DFT results

At the DFT-PBE level, Sn2NiPd(100) (space group Pmn21) (5.8 Å thick) shows a theoretical band gap of 0.00 eV.
At the PET-OMAD-S (machine-learned potential) level, InAl4ScN6 (space group Cm) shows a volume of 9.6 Å^3/atom.
According to DFT-PBE, Ga substituting for Si in NiSiAs (space group F-43m) (on 1 of 8 sublattice sites) has a density of electronic states g(E) within roughly 0.4 eV on either side of the Fermi level of 0.525 states/eV per atom.
According to DFT (r2SCAN), zinc-blende TaC(110) (8.5 Å thick) has an E_vac − E_F of 4.15 eV. Experimentally, TaC (Fm-3m) has a work function of 3.8 eV.
At the DFT-PBEsol level, Zn substituting for Ga in a sheet of ordered Al0.5Ga0.5Cl3 (on 1 of 4 sublattice sites) shows a cell parameter a of 5.986 Å, a thickness between the outermost atoms of 2.718 Å, an average distance from the dopant site to its 6 nearest neighbors of 2.410 Å and a relative variation of the area per atom of 0.083 %.
At the HSEsol level, a neutral vacancy on the As sublattice in AlGa2P2As (space group P3m1) (24-atom supercell) (remark: doubtful) shows a net spin magnetic moment per cell of 0.500 μB and a maximum local spin moment of 0.040 μB.
At the DFT-PBE level, a (0001)-cut slab of AlN (≈15 Å thick, Al → Sc substitution at the outermost Al sites) shows a conduction band minimum below the vacuum level of 1.37 eV.
At the DFT (LDA) level, the (100) surface of TiCoNiSi2 (space group I-4m2) (5.4 Å film) shows a density of electronic states g(E) within roughly 0.2 eV on either side of the Fermi level of 1.167 states/eV per atom.
According to DFT-PBEsol, a (10-10)-cut slab of PtTe2 (≈14 Å thick, Te → S substitution at the outermost Te sites) (remark: doubtful) has a density of electronic states g(E) within roughly 0.2 eV on either side of the Fermi level of 0.500 states/eV per atom.
According to SevenNet-l3i5 (machine-learned potential), monoclinic HfO2(001) (space group P21/c) (7.9 Å thick) has an E_surf of 1.22 J/m^2.
According to DFT (LDA), CuAgHf4(100) (space group C2/m) (5.7 Å thick) has an E_vac − E_F of 3.47 eV.
At the SCAN level, Si substituting for Bi in YPtBi (space group F-43m) (1 in 8) (remark: doubtful: it includes the strain energy of another functional's geometry) shows a substitution energy of 0.61 eV.